With PBEsol on HSE06 geometries, we obtain for the complex formed by a S atom occupying an O lattice site and a Ti atom occupying a Hf lattice site (SO–TiHf) in m-HfO2 (charge -1, spin 1/2, on the O site with 3 Hf at a mean 2.08 Å, about C1 symmetry, nucleus: O with 1 Ti at 2.12 Å and 3 Hf at 2.14 to 2.25 Å, 2.12 Å from the atom with the most spin) an isotropic ¹⁷O hyperfine coupling a of 2.73 MHz, an axial ¹⁷O hyperfine coupling b (A∥ = a + 2b) of -2.07 MHz, a quadrupole coupling eQVzz/h of ¹⁷O of -0.71 MHz and a net spin on the atom (in its Voronoi cell) of 0.020 electrons.
With DD-PBE0 on HSE06 geometries, we obtain for the complex formed by a C atom occupying an O lattice site and a K interstitial defect (C_O–K_i) in low quartz (SiO2) (charge 0, spin 1/2, about C1 symmetry, nucleus: O with 2 Si at 1.61 Å, 2.74 Å from the atom with the most spin) an isotropic ¹⁷O hyperfine coupling a of -5.54 MHz, an axial ¹⁷O hyperfine coupling b (A∥ = a + 2b) of -1.40 MHz, a quadrupole coupling eQVzz/h of ¹⁷O of -5.33 MHz and a net spin on the atom (in its Voronoi cell) of 0.008 electrons.
Calculations on vanadium (V, which isn't a vacancy) on Zr's site in monoclinic ZrO2 (P21/c) (charge -2, spin 3/2, about C1 symmetry, nucleus: O with 2 Zr at 1.99 to 2.08 Å and 1 V at 2.17 Å, 2.17 Å from the atom with the most spin) with DD-PBE0 on HSE06 geometries yield an isotropic ¹⁷O hyperfine coupling a of 2.76 MHz, an axial ¹⁷O hyperfine coupling b (A∥ = a + 2b) of -0.15 MHz, a quadrupole coupling eQVzz/h of ¹⁷O of -0.89 MHz and a net spin on the atom (in its Voronoi cell) of 0.030 electrons.
Calculations on a W interstitial defect (W_i) in corundum (Al2O3) (charge +2, spin 1, about S6 symmetry, nucleus: O with 4 Al at 1.81 to 1.98 Å, 4.47 Å from the atom with the most spin, mean of 6 alike) with PBEsol on HSE06 geometries yield an isotropic ¹⁷O hyperfine coupling a of -0.42 MHz, an axial ¹⁷O hyperfine coupling b (A∥ = a + 2b) of -0.19 MHz, a quadrupole coupling eQVzz/h of ¹⁷O of 2.05 MHz and a net spin on the atom (in its Voronoi cell) of 0.001 electrons.
Calculations on Ga on Hf's site next to Ta on Hf's site in HfZrO4 (Pc) (polar orthorhombic phase, Hf and Zr in alternate (001) planes, charge -1, spin 1/2, about C1 symmetry, nucleus: O with 1 Ta at 2.11 Å, 2 Zr at 2.13 to 2.26 Å and 1 Hf at 2.27 Å, 2.11 Å from the atom with the most spin) with HSE06 hybrid DFT yield an isotropic ¹⁷O hyperfine coupling a of 1.47 MHz, an axial ¹⁷O hyperfine coupling b (A∥ = a + 2b) of -3.49 MHz, a quadrupole coupling eQVzz/h of ¹⁷O of 0.88 MHz, a field-gradient asymmetry η of 0.83, a net spin on the atom (in its Voronoi cell) of 0.041 electrons and a net p spin on the atom (in its PAW sphere) of 0.005 electrons.
Calculations on the complex formed by a P atom occupying a Si lattice site and a Si-on-Hf antisite defect (PSi–SiHf) in hafnon (HfSiO4) (charge 0, spin 1/2, about C1 symmetry, nucleus: O with 1 Si at 1.59 Å and 1 Hf at 2.09 Å, 2.69 Å from the atom with the most spin) with r2SCAN on HSE06 geometries (remark: in a test radical the isotropic part was over 25% off the all-electron value) yield an isotropic ¹⁷O hyperfine coupling a of -60.3 MHz and an axial ¹⁷O hyperfine coupling b (A∥ = a + 2b) of -5.11 MHz.
Calculations on a Sb atom occupying a La lattice site (SbLa) in A-type La2O3 (charge -1, spin 1/2, about Cs symmetry, nucleus: O with 5 La at 2.43 to 2.82 Å, 2.8 Å from the atom with the most spin) with r2SCAN on HSE06 geometries (remark: this charge is never the stable one; in a test radical the isotropic part was over 25% off the all-electron value) yield an isotropic ¹⁷O hyperfine coupling a of -22.6 MHz and an axial ¹⁷O hyperfine coupling b (A∥ = a + 2b) of -7.58 MHz.
Calculations on the complex formed by a C atom occupying an O lattice site and a Ti atom occupying a Ga lattice site (CO–TiGa) in beta-Ga2O3 (charge 0, spin 1/2, on the Ga site with 6 O at a mean 2.00 Å and the O site with 3 Ga at a mean 1.87 Å, about Cs symmetry, nucleus: O with 3 Ga at 1.87 to 2.08 Å and 1 Ti at 2.14 Å, 2.86 Å from the atom with the most spin, mean of 2 alike) with r2SCAN on HSE06 geometries (remark: this charge is never the stable one; in a test radical the isotropic part was over 25% off the all-electron value) yield an isotropic ¹⁷O hyperfine coupling a of -4.28 MHz and an axial ¹⁷O hyperfine coupling b (A∥ = a + 2b) of -1.94 MHz.
With r2SCAN on HSE06 geometries, we obtain for a Sc atom occupying a Sn lattice site (ScSn) in cassiterite (SnO2) (charge +1, spin 1, about C2v symmetry, nucleus: O with 2 Sn at 2.18 Å and 1 Sc at 2.27 Å, with the most spin, mean of 2 alike) (remark: in a test radical the isotropic part was over 25% off the all-electron value) an isotropic ¹⁷O hyperfine coupling a of -44.7 MHz and an axial ¹⁷O hyperfine coupling b (A∥ = a + 2b) of -55.7 MHz.
With PBEsol on HSE06 geometries, we obtain for a Fe atom occupying a Ge lattice site (FeGe) in rutile GeO2 (charge -1, spin 5/2, about D2h symmetry, nucleus: O with 2 Ge at 1.84 to 1.85 Å and 1 Fe at 1.96 Å, 1.96 Å from the atom with the most spin, mean of 4 alike) an isotropic ¹⁷O hyperfine coupling a of -13.1 MHz, an axial ¹⁷O hyperfine coupling b (A∥ = a + 2b) of -2.24 MHz and a net spin on the atom (in its Voronoi cell) of 0.141 electrons.
Calculations on an Ir atom occupying a Zn lattice site (IrZn) in wurtzite ZnO (charge 0, spin 3/2, about C3v symmetry, nucleus: O with 4 Zn at 1.96 to 1.98 Å, 5.02 Å from the atom with the most spin, mean of 6 alike) with r2SCAN on HSE06 geometries (remark: in a test radical the isotropic part was over 25% off the all-electron value) yield an isotropic ¹⁷O hyperfine coupling a of -1.57 MHz and an axial ¹⁷O hyperfine coupling b (A∥ = a + 2b) of -0.20 MHz.
Calculations on a Cd atom occupying a Ti lattice site (CdTi) in antiferrodistortive SrTiO3 (charge -1, spin 1/2, about C1 symmetry, nucleus: O with 1 Ti at 1.91 Å, 1 Cd at 2.22 Å and 2 Sr at 2.45 to 2.51 Å, 2.24 Å from the atom with the most spin) with r2SCAN on HSE06 geometries (remark: this charge is never the stable one; some of the distortion may be the host's own; in a test radical the isotropic part was over 25% off the all-electron value) yield an isotropic ¹⁷O hyperfine coupling a of -61.1 MHz and an axial ¹⁷O hyperfine coupling b (A∥ = a + 2b) of -63.7 MHz.